formula & space group & functional & K$_{0}$ [GPa] & experiment \\
\hline
hexagonal NbVN$_{2}$ & P$\bar{6}$2m & PET-OMAD-S (machine-learned potential) & 305 & - \\
Y2InGaO6 & P-6m2 & MACE-MPA-0+D3(BJ) (machine-learned potential) & 161 & - \\
cubic K$_{2}$AgCoF$_{6}$ & Fm$\bar{3}$m & MACE-MPA-0 (machine-learned potential) & 35 & - \\
orthorhombic ordered AlP$_{0.25}$As$_{0.5}$Sb$_{0.25}$ & Pmm2 & PBE & 65 & - \\
rhombohedral CuGaSn$_{2}$O$_{6}$ & R3 & SevenNet-0 (machine-learned potential) & 143 & - \\
tetragonal Lu$_{2}$AsPO$_{8}$ & I$\bar{4}$m2 & SevenNet-0+D3(BJ) (machine-learned potential) & 151 & - \\
cubic Au$_{3}$Ga & Pm$\bar{3}$m & SCAN & 145 & - \\
monoclinic LuScSi$_{2}$O$_{7}$ & C2 & PBE & 149 & - \\
tetragonal Fe$_{2}$Co$_{2}$Ni$_{3}$ & I4mm & PET-OMat-S (machine-learned potential) & 157 & - \\
tetragonal ordered Sn$_{0.1}$Si$_{0.9}$ & I$\bar{4}$m2 & PBEsol & 86 & - \\
tetragonal TaVC$_{2}$ & P4/mmm & PET-OMat-S (machine-learned potential) & 300 & - \\
tetragonal Al$_{2}$Co & I4/mmm & PBE & 142 & - \\
tetragonal Au$_{2}$SbBi & P4/mmm & SevenNet-l3i5 (machine-learned potential) & 74 & - \\
hexagonal ordered Sn$_{1.5}$Ge$_{1.5}$N$_{4}$ & P$\bar{6}$ & SevenNet-l3i5 (machine-learned potential) & 114 & - \\
tetragonal PdCuTi$_{4}$ & P4/mmm & MACE-MPA-0 (machine-learned potential) & 89 & - \\
1T-SnSe$_{2}$ & P$\bar{3}$m1 & rev-vdW-DF2 & 32 & - \\
alpha-HgI2 & P42/nmc & LDA & 18 & bulk modulus 15.08 GPa (tetragonal, 293 K, adiabatic, Hill average from single-crystal constants, ultrasonic pulse) \\
body-centered cubic Li & - & PBEsol & 14 & bulk modulus 11.6 GPa (isothermal) \\
rhombohedral Mn$_{2}$CoAgSb$_{2}$ & R3m & MACE-MPA-0 (machine-learned potential) & 86 & - \\
La2Co2I & P-6m2 & PET-OMat-S (machine-learned potential) & 51 & - \\
simple cubic Ge & - & PET-MAD-S 1.6 (machine-learned potential) & 71 & Ge (Fd-3m): bulk modulus 77.2 GPa \\
tetragonal In$_{6}$ScBN$_{8}$ & P$\bar{4}$2m & MACE-MPA-0 (machine-learned potential) & 120 & - \\
cubic PdSi & P2$_{1}$3 & MACE-MPA-0 (machine-learned potential) & 116 & - \\
orthorhombic LiSr$_{2}$InSb$_{2}$ & Pmn2$_{1}$ & PET-MAD-S 1.6 (machine-learned potential) & 31 & - \\